Formula & Symmetry & Theory & Volume [Å^3/atom] \\
\hline
Fe$_{4}$LaSb$_{12}$ & Im$\bar{3}$, No. 204 & r²SCAN+D4 & 22.4 \\
AlSc$_{2}$ & P6$_{3}$/mmc, No. 194 & HSE06 & 21.3 \\